First-principles data

CuAu$_{3}$ (P6$_{3}$/mmc) by PET-MAD-S 1.6 (machine-learned potential) => ΔH$_{mix}$ from the P63/mmc end members Cu and Au -10.89 meV/atom